Calculated properties

## oxidative addition Pt(PF3)3(g) + HI(g) → PtHI(PF3)3(g)
r2SCAN-D4//ωB97X-D3(BJ) results
remark: the same calculation in ωB97M-V missed its lab check on transition metals' reaction enthalpies; the path may end in a higher isomer of the product
heat of reaction ΔH at 298 K: -79.6 kJ/mol

## the gas-phase ligand exchange Ti(CH3CH(CH3)O)4 + Si2H6 → TiH(CH3CH(CH3)O)3 + CH3CH(CH3)OSiH2SiH3
r2SCAN-D4//ωB97X-D3(BJ) results
remark: not checked against measurements
heat of reaction ΔH at 298 K: 79.7 kJ/mol

## the gas-phase ligand exchange WH2Cp2 + Al(C2H5)3 → WH(C2H5)Cp2 + AlH(C2H5)2
ωB97M-V//ωB97X-D3(BJ) results
remark: not checked against measurements
heat of reaction ΔH at 298 K: 62.2 kJ/mol
reaction Gibbs energy ΔrG at 100 °C and 1 bar: 63.9 kJ/mol
reaction Gibbs energy ΔrG at 200 °C and 1 bar: 63.6 kJ/mol
reaction Gibbs energy ΔrG at 300 °C and 1 bar: 63.3 kJ/mol
reaction Gibbs energy ΔrG at 400 °C and 1 bar: 62.8 kJ/mol

## gas-phase protolysis Ni(EtCp)2 + HCl → Ni(EtCp)Cl + EtCpH, EtCpH: 1-ethylcyclopentadiene
ωB97M-V//ωB97X-D3(BJ) results
remark: this method missed its lab check on transition metals' reaction enthalpies
heat of reaction ΔH at 298 K: 6.3 kJ/mol
reaction Gibbs energy ΔrG at 100 °C and 1 bar: -13.6 kJ/mol
reaction Gibbs energy ΔrG at 200 °C and 1 bar: -18.7 kJ/mol
reaction Gibbs energy ΔrG at 300 °C and 1 bar: -23.6 kJ/mol
reaction Gibbs energy ΔrG at 400 °C and 1 bar: -28.3 kJ/mol

## gas-phase ligand exchange Co(tmeda)Cl2 + SiH2I2 → Co(tmeda)ClI + SiH2ClI, tmeda: tetramethylethylenediamine
PBE0-D3(BJ)//ωB97X-D3(BJ) results
remark: not checked against measurements
heat of reaction ΔH at 298 K: -27.3 kJ/mol

## vapor-phase SiH2 insertion into a bond of W(CH3)6 producing W(SiH2CH3)(CH3)5
PW6B95-D3(BJ)//ωB97X-D3(BJ) results
remark: the same calculation in ωB97M-V missed its lab check on transition metals' reaction enthalpies
heat of reaction ΔH at 298 K: -288.9 kJ/mol

## metathesis reaction ScCl3 + BBr3 → ScBrCl2 + BBr2Cl in the gas phase
ωB97M-V//ωB97X-D3(BJ) results
remark: not checked against measurements
heat of reaction ΔH at 298 K: -12.1 kJ/mol
reaction Gibbs energy ΔrG at 100 °C and 1 bar: -18.2 kJ/mol
reaction Gibbs energy ΔrG at 200 °C and 1 bar: -19.8 kJ/mol
reaction Gibbs energy ΔrG at 300 °C and 1 bar: -21.4 kJ/mol
reaction Gibbs energy ΔrG at 400 °C and 1 bar: -22.9 kJ/mol

## the gas-phase protolysis Sb(N(CH3)2)3 + HCl → Sb(N(CH3)2)2Cl + HN(CH3)2
PW6B95-D3(BJ)//ωB97X-D3(BJ) results
heat of reaction ΔH at 298 K: -86.8 kJ/mol

## metathesis reaction CoCl2 + Zn(C2H5)2 → Co(C2H5)Cl + Zn(C2H5)Cl in the gas phase
PW6B95-D3(BJ)//ωB97X-D3(BJ) results
remark: not checked against measurements
heat of reaction ΔH at 298 K: 0.9 kJ/mol

## gas-phase ligand exchange Ir(acac)(cod) + Al(CH3)2Cl → Ir(cod)Cl + Al(acac)(CH3)2, acac: acetylacetonate, cod: 1,5-cyclooctadiene
ωB97M-V//ωB97X-D3(BJ) results
remark: not checked against measurements
heat of reaction ΔH at 298 K: -23.1 kJ/mol
reaction Gibbs energy ΔrG at 100 °C and 1 bar: -27.0 kJ/mol
reaction Gibbs energy ΔrG at 200 °C and 1 bar: -28.4 kJ/mol
reaction Gibbs energy ΔrG at 300 °C and 1 bar: -29.9 kJ/mol
reaction Gibbs energy ΔrG at 400 °C and 1 bar: -31.4 kJ/mol

## the gas-phase protolysis SiH2I2 + CH3CH(CH3)OH → SiHI2OCH(CH3)2 + H2
PW6B95-D3(BJ)//ωB97X-D3(BJ) results
heat of reaction ΔH at 298 K: -104.7 kJ/mol

## gas-phase protolysis Ni(CH2CHCH2)2 + CH3C(O)OH → Ni(CH2CHCH2)(CH3C(O)O) + CH3CHCH2
ωB97M-V//ωB97X-D3(BJ) results
remark: this method missed its lab check on transition metals' reaction enthalpies
heat of reaction ΔH at 298 K: -47.0 kJ/mol
reaction Gibbs energy ΔrG at 100 °C and 1 bar: -52.6 kJ/mol
reaction Gibbs energy ΔrG at 200 °C and 1 bar: -53.7 kJ/mol
reaction Gibbs energy ΔrG at 300 °C and 1 bar: -54.7 kJ/mol
reaction Gibbs energy ΔrG at 400 °C and 1 bar: -55.5 kJ/mol

## metathesis reaction InCl3 + SiH2I2 → InCl2I + SiH2ClI in the gas phase
PW6B95-D3(BJ)//ωB97X-D3(BJ) results
remark: not checked against measurements
heat of reaction ΔH at 298 K: -44.5 kJ/mol

## the gas-phase silylation NbI5 + SiH2Cl2 → Nb(SiHCl2)I4 + HI
CCSD(T)//ωB97X-D3(BJ) results
remark: not checked against measurements; an atom bridges the metal and another atom in the product
heat of reaction ΔH at 298 K: 78.6 kJ/mol

## abstraction reaction Sn(CH3)4 + CH3 → Sn(CH2)(CH3)3 + CH4 in the gas phase
ωB97M-V//ωB97X-D3(BJ) results
heat of reaction ΔH at 298 K: -9.0 kJ/mol
reaction Gibbs energy ΔrG at 100 °C and 1 bar: -18.2 kJ/mol
reaction Gibbs energy ΔrG at 200 °C and 1 bar: -20.4 kJ/mol
reaction Gibbs energy ΔrG at 300 °C and 1 bar: -22.5 kJ/mol
reaction Gibbs energy ΔrG at 400 °C and 1 bar: -24.5 kJ/mol

## gas-phase formation of Al(SiCl3)Cl2 and SiCl4 from AlCl3 and Si2Cl6 by silylation
PBE0-D3(BJ)//ωB97X-D3(BJ) results
remark: not checked against measurements
heat of reaction ΔH at 298 K: 54.0 kJ/mol

## the gas-phase ligand exchange WH(O)2Cl + SiH4 → WH2(O)2 + SiH3Cl
PBE0-D3(BJ)//ωB97X-D3(BJ) results
remark: not checked against measurements
heat of reaction ΔH at 298 K: 67.6 kJ/mol

## the gas-phase ligand exchange InHCl2 + BH3 → InH2Cl + BH2Cl
PBE0-D3(BJ)//ωB97X-D3(BJ) results
remark: not checked against measurements
heat of reaction ΔH at 298 K: 4.2 kJ/mol

## the gas-phase oxidative addition Ru(Me-amd)2(CO) + Si2H6 → Ru(Me-amd)2(SiH3)2(CO), Me-amd: N,N'-dimethylacetamidinate
ωB97M-V//ωB97X-D3(BJ) results
remark: this method missed its lab check on transition metals' reaction enthalpies; a species has a lower, rearranged form; the bond is only partly broken in the product
heat of reaction ΔH at 298 K: -129.1 kJ/mol
reaction Gibbs energy ΔrG at 100 °C and 1 bar: -52.1 kJ/mol
reaction Gibbs energy ΔrG at 200 °C and 1 bar: -32.4 kJ/mol
reaction Gibbs energy ΔrG at 300 °C and 1 bar: -13.1 kJ/mol
reaction Gibbs energy ΔrG at 400 °C and 1 bar: 5.9 kJ/mol

## the gas-phase oxidative addition Pt(CH2CHCH2)2 + H2O → PtH(CH2CHCH2)2(OH)
CCSD(T)//ωB97X-D3(BJ) results
remark: the same calculation in ωB97M-V missed its lab check on transition metals' reaction enthalpies; the path may end in a higher isomer of the product
heat of reaction ΔH at 298 K: 113.1 kJ/mol

## the gas-phase protolysis NiCl2 + HBr → NiBrCl + HCl
r2SCAN-D4//ωB97X-D3(BJ) results
remark: the same calculation in ωB97M-V missed its lab check on transition metals' reaction enthalpies
heat of reaction ΔH at 298 K: -13.8 kJ/mol

## gas-phase oxidative addition Ru(cymene) + CH3OH → RuH(cymene)(CH3O), cymene: p-cymene
ωB97M-V//ωB97X-D3(BJ) (ωB97X-V for some structures) results
remark: this method missed its lab check on transition metals' reaction enthalpies
heat of reaction ΔH at 298 K: -156.4 kJ/mol
reaction Gibbs energy ΔrG at 100 °C and 1 bar: -87.3 kJ/mol
reaction Gibbs energy ΔrG at 200 °C and 1 bar: -67.9 kJ/mol
reaction Gibbs energy ΔrG at 300 °C and 1 bar: -48.6 kJ/mol
reaction Gibbs energy ΔrG at 400 °C and 1 bar: -29.4 kJ/mol

## the gas-phase protolysis Ga(C2H5)(NH2)2 + NH3 → Ga(NH2)3 + C2H6
CCSD(T)//ωB97X-D3(BJ) results
heat of reaction ΔH at 298 K: -44.8 kJ/mol

## reaction Ti(CH3CH(CH3)O)4(g) + SiH4(g) → Ti(CH3CH(CH3)O)3(SiH3)(g) + CH3CH(CH3)OH(g)
PW6B95-D3(BJ)//ωB97X-D3(BJ) results
remark: not checked against measurements
heat of reaction ΔH at 298 K: 136.0 kJ/mol

## metathesis reaction ZrH2F2 + AlH3 → ZrH3F + AlH2F in the gas phase
CCSD(T)//ωB97X-D3(BJ) results
remark: not checked against measurements
heat of reaction ΔH at 298 K: 53.1 kJ/mol

## gas-phase ligand exchange MoHCp(CO)3 + SiH3N(CH3)2 → Mo(N(CH3)2)Cp(CO)3 + SiH4
PW6B95-D3(BJ)//ωB97X-D3(BJ) results
remark: not checked against measurements
heat of reaction ΔH at 298 K: 115.6 kJ/mol

## the gas-phase protolysis Ti(N(CH3)2)3Cp + N2H4 → Ti(N(CH3)2)2(NH2NH)Cp + HN(CH3)2
ωB97M-V//ωB97X-D3(BJ) results
remark: this method missed its lab check on transition metals' reaction enthalpies
heat of reaction ΔH at 298 K: -9.2 kJ/mol
reaction Gibbs energy ΔrG at 100 °C and 1 bar: -4.7 kJ/mol
reaction Gibbs energy ΔrG at 200 °C and 1 bar: -4.3 kJ/mol
reaction Gibbs energy ΔrG at 300 °C and 1 bar: -4.0 kJ/mol
reaction Gibbs energy ΔrG at 400 °C and 1 bar: -3.9 kJ/mol

## the gas-phase ligand exchange TaHBr4 + SiH4 → TaH2Br3 + SiH3Br
CCSD(T)//ωB97X-D3(BJ) results
remark: not checked against measurements
heat of reaction ΔH at 298 K: 62.2 kJ/mol